## asymmetric 50.1° grain boundary (2 -3 0)/(-2 8 -7) (Σ39) in CsCl-type RuAl
LAK + Landauer transport results
remark: the same calculation in r2SCAN missed its lab check on pure metals' clean boundaries
specific resistance: 1.52 fΩ m²
mean electron reflection probability (incident from the (2 -3 0) grain): 67.1 %
mean electron reflection probability (incident from the (-2 8 -7) grain): 67.4 %
Landauer conductance per area: 0.4436 ×10¹⁵ S/m²

## asymmetric 51.7° grain boundary (6 -8 5)/(2 0 -1) (Σ25) in fcc Ir
PBEsol + Landauer transport results
remark: the same calculation in r2SCAN missed its lab check
specific resistance: 0.597 fΩ m²
mean electron reflection probability (incident from the (6 -8 5) grain): 53.2 %
mean electron reflection probability (incident from the (2 0 -1) grain): 55.8 %
Landauer conductance per area: 0.9130 ×10¹⁵ S/m²

## hcp Ru(0001) / 7.3 F atoms per nm² / CsCl-type NiAl(110) junction, listed from the bottom up, matched at 13:7 surface cells, strained by up to 1.1%, close-packed rows parallel
r²SCAN + Landauer transport results
remark: this method missed its lab check on sharp joins of pure metals; an idealized interface; a lower structure may exist
specific resistance: 2.01 fΩ m²
mean electron reflection probability (incident from the lower Ru): 78.8 %
mean electron reflection probability (incident from the upper NiAl): 65.2 %
Landauer conductance per area: 0.3581 ×10¹⁵ S/m²

## the Si-terminated fluorite NiSi2(111) / 7 atomic planes of Ti-terminated rock-salt TiN(111) / Si-terminated fluorite NiSi2(111) junction, listed from the bottom up, matched at 7:12:7 surface cells, strained by up to 1.9%, each crystal's close-packed rows turned from the last one's by 11° then 11°, the two leads twinned
PBEsol + Landauer transport results
remark: the same calculation in r2SCAN missed its lab check on sharp joins of pure metals; an idealized interface
specific resistance: 7.36 fΩ m²
mean electron reflection probability: 81.5 %
Landauer conductance per area: 0.1107 ×10¹⁵ S/m²

## Σ19 (331)[1-10] symmetric tilt grain boundary in fcc Al
PBEsol + Landauer transport results
remark: the same calculation in r2SCAN missed its lab check
specific resistance: 0.339 fΩ m²
mean electron reflection probability: 33.0 %
Landauer conductance per area: 0.9751 ×10¹⁵ S/m²

## (312) twin GB in NiSi (MnP prototype)
LAK + Landauer transport results
remark: the same calculation in r2SCAN missed its lab check on pure metals' clean boundaries; a lower structure may exist
specific resistance: 2.49 fΩ m²
mean electron reflection probability: 61.0 %
Landauer conductance per area: 0.2447 ×10¹⁵ S/m²

## the Σ77 (645)[11-2] symmetric tilt grain boundary in CsCl-type IrAl
PBEsol + Landauer transport results
remark: the same calculation in r2SCAN missed its lab check on pure metals' clean boundaries; may not be converged
specific resistance: 5.72 fΩ m²
mean electron reflection probability: 65.1 %
Landauer conductance per area: 0.1138 ×10¹⁵ S/m²

## (22-1)/(001) asymmetric tilt interface between two fcc Ag grains in the Σ3 misorientation about [1-10]
r²SCAN + Landauer transport results
remark: this method missed its lab check
specific resistance: 0.124 fΩ m²
mean electron reflection probability (incident from the (22-1) grain): 11.0 %
mean electron reflection probability (incident from the (001) grain): 8.48 %
Landauer conductance per area: 0.7841 ×10¹⁵ S/m²

## fcc copper(001) / fcc rhodium(001), listed from the bottom up, coherent, strained by up to 3.1%, close-packed rows parallel
LAK + Landauer transport results
remark: the same calculation in r2SCAN missed its lab check; an idealized interface
specific resistance: 0.491 fΩ m²
mean electron reflection probability (incident from the lower Cu): 20.0 %
mean electron reflection probability (incident from the upper Rh): 65.0 %
Landauer conductance per area: 0.8655 ×10¹⁵ S/m²

## the fcc Cu(111) / 7.5 H atoms per nm² / fcc Cu(111) junction, listed from the bottom up, close-packed rows parallel, the two leads aligned
LAK + Landauer transport results
remark: the same calculation in r2SCAN missed its lab check on sharp joins of pure metals; an idealized interface
specific resistance: 0.157 fΩ m²
mean electron reflection probability: 14.9 %
Landauer conductance per area: 0.9510 ×10¹⁵ S/m²

## metal/barrier/metal stack of bcc Mo(110), 7 atomic planes of Ti-terminated NaCl-structure TiN(111), and bcc Mo(110), listed from the bottom up, matched at 10:9:10 surface cells, strained by up to 0.9%, close-packed rows parallel
LAK + Landauer transport results
remark: the same calculation in r2SCAN missed its lab check on sharp joins of pure metals; an idealized interface
specific resistance: 2.34 fΩ m²
mean electron reflection probability: 72.1 %
Landauer conductance per area: 0.3078 ×10¹⁵ S/m²

## the asymmetric 82° grain boundary (-5 5 -6)/(2 1 -1) in θ-CuAl2
LAK + Landauer transport results
remark: the same calculation in r2SCAN missed its lab check on pure metals' clean boundaries
specific resistance: 0.731 fΩ m²
mean electron reflection probability (incident from the (-5 5 -6) grain): 41.8 %
mean electron reflection probability (incident from the (2 1 -1) grain): 40.0 %
Landauer conductance per area: 0.5594 ×10¹⁵ S/m²

## Σ37 (743)[-111] symmetric tilt grain boundary in CsCl-type RhAl
PBEsol + Landauer transport results
remark: the same calculation in r2SCAN missed its lab check on pure metals' clean boundaries; may depend on the cell's size
specific resistance: 2.80 fΩ m²
mean electron reflection probability: 55.0 %
Landauer conductance per area: 0.1962 ×10¹⁵ S/m²

## the Σ3 (111)[1-10] symmetric tilt grain boundary in bcc W
PBEsol+SOC + Landauer transport results
remark: the same calculation in r2SCAN missed its lab check
specific resistance: 1.44 fΩ m²
mean electron reflection probability: 53.3 %
Landauer conductance per area: 0.3698 ×10¹⁵ S/m²

## the bcc Mo(110) / one sheet of graphene / bcc Mo(110) junction, listed from the bottom up, matched at 6:8:6 surface cells, strained by up to 2.3%, each crystal's close-packed rows turned from the last one's by 7° then 7°, taking the sheet's zigzag rows
r²SCAN + Landauer transport results
remark: this method missed its lab check on sharp joins of pure metals; an idealized interface; a layer is distorted or partly rebuilt
specific resistance: 2.93 fΩ m²
mean electron reflection probability: 77.3 %
Landauer conductance per area: 0.2639 ×10¹⁵ S/m²

## the Σ29 (423)[11-2] symmetric tilt grain boundary in fcc Au
PBEsol + Landauer transport results
remark: the same calculation in r2SCAN missed its lab check
specific resistance: 0.328 fΩ m²
mean electron reflection probability: 22.0 %
Landauer conductance per area: 0.6719 ×10¹⁵ S/m²